First-principles data

With rev-vdW-DF2, we obtain for the decomposition of SiBrI* into SiBr* and I* over Si/Ti-terminated TiSi2(131) in the C54 phase (lattice constants ordered a < b < c) (remark: the saddle has no imaginary mode on a rigid slab; further bonds break past the saddle) a length of the breaking Si-I bond in the transition state of 3.72 angstrom and a Q_ads^TS (Bader, net) of -0.92 e.